Simulation summary

At the SOGGA level, Al2Li (Fm-3m, No. 225) shows a lowest optical phonon frequency at Γ (imaginary shown as negative) of 219.1 cm^-1. At the r²SCAN level, Cu4As (I4/m, No. 87) shows a lowest optical phonon frequency at Γ (imaginary shown as negative) of 110.2 cm^-1. According to SevenNet-0 (machine-learned potential), VZn3 (Cmcm) has a lowest optical phonon frequency at Γ (imaginary shown as negative) of -46.30 cm^-1. At the SevenNet-l3i5 (machine-learned potential) level, Sn2LaBaO6 (Fm-3m, No. 225) shows a lowest optical phonon frequency at Γ (imaginary shown as negative) of -197.3 cm^-1. According to PBEsol, GaLiSSe (I212121, No. 24) (-2% biaxial strain in the (010) plane) has a lowest optical phonon frequency at Γ (imaginary shown as negative) of 83.11 cm^-1. According to PBEsol, PbLiCa (I4/mmm, No. 139) has a lowest optical phonon frequency at Γ (imaginary shown as negative) of 40.29 cm^-1. At the r2SCAN+D3(BJ) level, ZnCs2Cl2Br2 (I4/mmm, No. 139) shows a lowest optical phonon frequency at Γ (imaginary shown as negative) of -63.30 cm^-1, a direction-averaged optical dielectric constant of 3.056, a direction-averaged n(0) of 1.748 and a Δn (n_e − n_o) of -0.013. At the PET-OMat-S (machine-learned potential) level, CuTi2Ge (P4/mmm, No. 123) (-0.5% biaxial strain in the (001) plane) shows a lowest optical phonon frequency at Γ (imaginary shown as negative) of 125.1 cm^-1. According to r2SCAN+D3(BJ), ordered Hf0.5Zr0.5SeTe (P-3m1, No. 164) (-0.5% biaxial strain in the (0001) plane) has a lowest optical phonon frequency at Γ (imaginary shown as negative) of 21.65 cm^-1. At the r²SCAN level, ordered Rb0.5K0.5LiSe (P4mm, No. 99) (+3% biaxial strain in the (110) plane) shows a lowest optical phonon frequency at Γ (imaginary shown as negative) of 67.95 cm^-1, a direction-averaged optical dielectric constant of 3.692 and a direction-averaged n(0) of 1.921. According to r²SCAN, In4NP2As (Amm2, No. 38) has a lowest optical phonon frequency at Γ (imaginary shown as negative) of 42.45 cm^-1. According to HSE06, ordered CuGaSe1.5S0.5 (C2, No. 5) (at 2 GPa) has a lowest optical phonon frequency at Γ (imaginary shown as negative) of 64.01 cm^-1. At the PBEsol level, Hg2MgS3 (P3m1, No. 156) shows a lowest optical phonon frequency at Γ (imaginary shown as negative) of 19.12 cm^-1. At the PBEsol level, Ba2SeH2 (I4/mmm, No. 139) (+1% biaxial strain in the (100) plane) shows a lowest optical phonon frequency at Γ (imaginary shown as negative) of 71.11 cm^-1. At the PBEsol level, Ga4Al3N7 (R3m) shows a lowest optical phonon frequency at Γ (imaginary shown as negative) of 72.77 cm^-1, a direction-averaged optical dielectric constant of 5.339, an average κ_L at 300 K of 108.4 W/(m·K), a lattice thermal conductivity κ_⊥ (normal to c) at 300 K of 133.9 W/(m·K), a c-axis lattice thermal conductivity at 300 K of 57.48 W/(m·K) and a Tr(κ_L)/3 at 300 K with zero isotopic mass variance of 120.4 W/(m·K). According to PBEsol, ordered CdS0.8Se0.2 (Cm, No. 8) has a lowest optical phonon frequency at Γ (imaginary shown as negative) of 40.20 cm^-1.